With HSE, we obtain for a regular As-As bond with added H near the interface of Al2O3 on As-terminated In0.5Ga0.5As(001) (distance from interface 1 1.2 Å, within In0.5Ga0.5As, upper (001) face ending in As and adjoining Al2O3) (remark: one site in one model; one charge is only metastable; includes a wider rearrangement of the stack; this method missed its lab check) a transition level above valence band of In0.5Ga0.5As (+2/+1) of -0.93 eV.